[MACE-MPA-0 (machine-learned potential)] Mg2Sc6O (space group Fm-3m), (111) surface, 10.4 Å film: surface energy = 1.20 J/m²